crystal & space group & system & theory & remark & mean electron effective mass [electron masses] \\
\hline
Mg2 Se5 Zn3 & R3m, #160 & - & LAK & - & 0.17 \\
S1 Se1 W1 & P-6m2, #187 & - & PW91 & doubtful & 0.44 \\
Hf1 O6 Sr2 Zr1 & P4/mmm, #123 & in the Sr$_2$ZrTiO$_6$ lattice & DFT (r2SCAN) & - & 0.50 \\
Cu1 In1 O8 W2 & P2, #3 & - & DFT (PBEsol) & doubtful & 1.99 \\
Ga2SeS & - & sheet, +1% uniaxial strain along a shortest lattice vector & revTPSS & - & 0.20 \\
Mo1 S4 W1 & P-6m2, #187 & (0001) in-plane biaxial strain of +3% & PBE+D3(BJ) & - & 0.60 \\
O1 S1 Zn2 & Cm, #8 & [001], [100] shear strain component = +3% & WC & - & 0.16 \\
M'-YTaO4 & P2/c & - & TPSS & - & 1.75 \\
S1 Se3 W2 & P3m1, #156 & (0001) in-plane biaxial strain of -2.4% & rev-vdW-DF2 & - & 0.43 \\
Mg2ZnO3 & P-3m1 & +2% biaxial strain in the (0001) plane, other dimensions held & DFT (PBEsol) & - & 0.32 \\
K3Ta2NbO9 & P4/mmm & - & DFT (PBEsol) & - & 0.40 \\
Sr2MgWO6 & I4/m & - & DFT (PBEsol) & - & 1.19 \\
CdZnCl2Br2 & Cm & +2% biaxial strain in the (100) plane & DFT (LDA) & - & 0.29 \\
N2 O1 Ti1 Zr1 & Cc, #9 & (001) in-plane biaxial strain of -1% & DFT (LDA) & - & 1.23 \\
Ga2 N7 Sc5 & R-3m, #166 & - & DFT (PBE) & - & 0.38 \\
Cd1 Li2 O4 Si1 & C2/m, #12 & - & DFT (PBEsol) & - & 0.44 \\
Nb1 O6 Sc1 Sr2 & P4/mmm, #123 & - & DFT (PBE) & doubtful & 0.44 \\
Al1 Ga1 P2 & R3m, #160 & - & GLLB-SC & - & 0.33 \\
delafossite ScCuO2 & R-3m & at 6 GPa & DFT (r2SCAN) & - & 0.66 \\
Zr4GeO10 & Immm & - & DFT (PBEsol) & doubtful & 1.01 \\
Ge2 O10 Sn3 & Cmmm, #65 & - & DFT (PBEsol) & - & 0.15 \\
Nb1 O4 Y1 & P-4m2, #115 & - & DFT (PBEsol) & doubtful & 0.60 \\
Bi1 S3 Sb1 & - & 2D sheet & DFT (PBE) & - & 0.18 \\
CsNbWO6 & Imma & +4.5% biaxial strain in the (100) plane & DFT (LDA) & - & 0.79 \\
Bi2RuTiO6 & R3 & - & DFT (PBEsol) & - & 0.27 \\
Ge1 Hf1 O4 & P-4m2, #115 & in the HfVO$_4$ lattice & DFT (PBE) & - & 0.23 \\
Hf1 O4 Zr1 & I4$_1$/a, #88 & under uniaxial strain of -2.4% in the [001] direction & DFT (PBEsol) & - & 0.74 \\
Cr1 Na1 Se2 & R-3m, #166 & under uniaxial strain of +1.5% in the [1-100] direction & PBEsol+U & doubtful & 0.33 \\
zircon-type GdVO$_4$ & - & - & DFT (PBE) & - & 1.10 \\
Ge3 N8 Si3 & Cc, #9 & (001) in-plane biaxial strain of +1.2% & DFT (PBE) & - & 0.36 \\
Al2 O8 P1 Ta1 & P2, #3 & - & DFT (r2SCAN) & doubtful & 2.17 \\
Ge1 O8 Si2 Sn1 & Cmmm, #65 & - & DFT (PBEsol) & - & 0.30 \\